## Mg at the Σ3 (111)[1-10] symmetric tilt grain boundary (coherent twin) in fcc Rh, substituting for Rh, 1.33 solute atoms per nm²
r2SCAN + Landauer transport results
remark: this method missed its lab check on pure metals' clean boundaries; may not be converged
impurity-induced excess boundary resistance (resistance × area): 0.0788 fΩ m²
resistance-area product: 0.152 fΩ m²
average electron reflection coefficient: 25.2 %
Landauer conductance per unit area: 1.654 ×10¹⁵ S/m²